Sr2In3 in Fdd2; r²SCAN (remark: metallic, and in good metals electrons carry most of the heat); bulk over shear modulus: 1.61; longitudinal sound speed: 3.45 km/s; transverse sound speed: 2.01 km/s; mean sound speed: 2.23 km/s; Debye temperature: 209 K; minimum lattice thermal conductivity: 0.41 W/(m K)
Gd2Ge2O7 in Fd-3m; r²SCAN; bulk over shear modulus: 1.81; longitudinal sound speed: 6.94 km/s; transverse sound speed: 3.92 km/s; mean sound speed: 4.36 km/s; Debye temperature: 577 K; minimum lattice thermal conductivity: 1.6 W/(m K)
Sc6C2SeS3 in C2/m; r²SCAN (remark: metallic, and in good metals electrons carry most of the heat); bulk over shear modulus: 1.39; longitudinal sound speed: 7.48 km/s; transverse sound speed: 4.53 km/s; mean sound speed: 5.01 km/s; Debye temperature: 585 K; minimum lattice thermal conductivity: 1.4 W/(m K)
Nb5W4Mo in P4/mmm; r²SCAN (remark: metallic, and in good metals electrons carry most of the heat); bulk over shear modulus: 3.08; longitudinal sound speed: 5.18 km/s; transverse sound speed: 2.46 km/s; mean sound speed: 2.77 km/s; Debye temperature: 322 K; minimum lattice thermal conductivity: 0.86 W/(m K)
C12H12Ag2N8Zn in P-42_1c; r2SCAN+rVV10; bulk over shear modulus: 2.11; longitudinal sound speed: 3.90 km/s; transverse sound speed: 2.11 km/s; mean sound speed: 2.35 km/s; Debye temperature: 316 K; minimum lattice thermal conductivity: 0.92 W/(m K)
CsPaTeO6 in Imma; r²SCAN; bulk over shear modulus: 1.64; longitudinal sound speed: 5.34 km/s; transverse sound speed: 3.10 km/s; mean sound speed: 3.44 km/s; Debye temperature: 392 K; minimum lattice thermal conductivity: 0.94 W/(m K)
Al4SnO7 in Pmn2_1; r²SCAN; bulk over shear modulus: 1.43; longitudinal sound speed: 5.46 km/s; transverse sound speed: 3.29 km/s; mean sound speed: 3.64 km/s; Debye temperature: 454 K; minimum lattice thermal conductivity: 1.2 W/(m K)
HfNi2Rh in P4/mmm; r²SCAN (remark: metallic, and in good metals electrons carry most of the heat); bulk over shear modulus: 2.01; longitudinal sound speed: 5.30 km/s; transverse sound speed: 2.90 km/s; mean sound speed: 3.23 km/s; Debye temperature: 404 K; minimum lattice thermal conductivity: 1.1 W/(m K)
Pt3Bi2Se2 in I2_13; r²SCAN (remark: metallic, and in good metals electrons carry most of the heat); bulk over shear modulus: 5.39; longitudinal sound speed: 2.83 km/s; transverse sound speed: 1.09 km/s; mean sound speed: 1.24 km/s; Debye temperature: 130 K; minimum lattice thermal conductivity: 0.35 W/(m K)
Ba3P2S8 in P21/c; r2SCAN+rVV10; bulk over shear modulus: 1.81; longitudinal sound speed: 4.16 km/s; transverse sound speed: 2.34 km/s; mean sound speed: 2.61 km/s; Debye temperature: 263 K; minimum lattice thermal conductivity: 0.57 W/(m K)
Ti2Ag3 in P4/nmm; r²SCAN (remark: metallic, and in good metals electrons carry most of the heat); bulk over shear modulus: 2.75; longitudinal sound speed: 4.72 km/s; transverse sound speed: 2.34 km/s; mean sound speed: 2.62 km/s; Debye temperature: 304 K; minimum lattice thermal conductivity: 0.79 W/(m K)
Mg8PdGa2 in C2/m; r²SCAN (remark: metallic, and in good metals electrons carry most of the heat); bulk over shear modulus: 1.88; longitudinal sound speed: 5.10 km/s; transverse sound speed: 2.84 km/s; mean sound speed: 3.16 km/s; Debye temperature: 349 K; minimum lattice thermal conductivity: 0.82 W/(m K)